r2SCAN meta-GGA predicts that trigonal Hf$_{2}$S (space group P$\bar{3}$m1) (spin polarization neglected) has a formation energy of -1.15 eV/atom.